* H2OF3 (space group P2, No. 3): BSE on r2SCAN linear dichroism of the O K edge 13.334 Mb, depth of the O K edge's first peak under the conduction band by the Bethe-Salpeter equation 6.2 eV
* RbIO3 (space group R3m): BSE on r2SCAN linear dichroism of the O K edge 1.169 Mb, depth of the O K edge's first peak under the conduction band by the Bethe-Salpeter equation 1.9 eV
* NdBi2O4I (space group P4/mmm): BSE on r2SCAN linear dichroism of the O K edge 1.133 Mb, depth of the O K edge's first peak under the conduction band by the Bethe-Salpeter equation -1.1 eV
* (ClO2)PF6 (space group Cmm2): BSE on r2SCAN linear dichroism of the O K edge 10.513 Mb, depth of the O K edge's first peak under the conduction band by the Bethe-Salpeter equation 5.8 eV
* ClOF3 (space group P-1, No. 2): BSE on r2SCAN linear dichroism of the O K edge 10.349 Mb, depth of the O K edge's first peak under the conduction band by the Bethe-Salpeter equation 5.5 eV
* MgCl2·2H2O (space group C2/m, No. 12): BSE on r2SCAN linear dichroism of the O K edge 9.27 Mb, depth of the O K edge's first peak under the conduction band by the Bethe-Salpeter equation 2.6 eV
* K2(NO3)I (space group R32, No. 155): BSE on r2SCAN linear dichroism of the O K edge 7.186 Mb, depth of the O K edge's first peak under the conduction band by the Bethe-Salpeter equation 5.7 eV
* ClO3F (space group R3m, No. 160): BSE on r2SCAN linear dichroism of the O K edge 4.149 Mb, depth of the O K edge's first peak under the conduction band by the Bethe-Salpeter equation 5.8 eV